Computed values

α-cristobalite SiO2(101) with 4.9 single silanols per nm², band of the C-O stretch of CO bonded to Ru (the lower in wavenumber of 2 such; one mode per cell) at the reacting site before the step O-Ru(C5H5)(CO)2* + H2O → O-Ru(OH)(CO)2* + CpH (earlier: RuCpEt(CO)2 binds at O-H and loses Et as C2H6), 1.6 nm² cell by GGA-PBEsol -> mean length of the bonds involved in the stretch 1.160 Å
otherwise H-passivated (110) surface of Si, band of the Si-H stretch of SiH bonded to three Si (2 modes per cell) beside the reacting site before the step SiHCl3(g) → SiHCl2* + Cl* (at two bonded surface atoms (bare Ge and bare Ge)), cell covering 1.3 square nanometres by rev-vdW-DF2 -> mean length of the bonds involved in the stretch 1.506 Å
β-Si3N4(0001) (NH2: 6.0 nm⁻², NH: 6.0 nm⁻²), band of the Si-N stretch of NH2 bonded to Si (mixed with the motion of the slab's own bonds; 5 modes per cell) at the reacting site before the step N-H* + Hf(NMe2)4 → N-Hf(NMe2)3* + HNMe2, cell covering 1.5 square nanometres by rev-vdW-DF2 -> mean length of the bonds involved in the stretch 1.741 Å
hydroxylated (-111) face of monoclinic-phase HfO2 with singly coordinated OH at 2.3 nm⁻² and bridging OH at 2.3 nm⁻², band of the symmetric Ru-C stretch of CH bonded to two C and Ru (one mode per cell) at the reacting site after the step O-H* + RuCp2 → O-Ru(C5H5)* + CpH, cell covering 1.3 square nanometres by rev-vdW-DF2 (remark: the product may have lower forms) -> mean length of the bonds involved in the stretch 2.145 Å